Computed values

* baddeleyite (zirconia), defect pair of a C-for-O substitution and an Al-for-Zr substitution, charge state +1, 3-fold coordinated O site, C1 symmetry: HSE06 at r2SCAN's lattice mean distance from C to 2 O neighbours (for the defect's C) 1.448 Å, mean distance from Al to 2 O neighbours (for the defect's Al) 1.871 Å